{"compound": "MgPt2Ga(10-10) surface", "space_group": "P6_3/mmc, #194", "system": "11.0 Å thick film", "method": "mBEEF", "density of electronic states g(E) within roughly 0.2 eV on either side of the Fermi level [states/eV per atom]": 0.393}
{"compound": "Ti7VCN7", "space_group": "R3m, #160", "method": "r2SCAN", "density of electronic states g(E) within roughly 0.4 eV on either side of the Fermi level [states/eV per atom]": 0.430}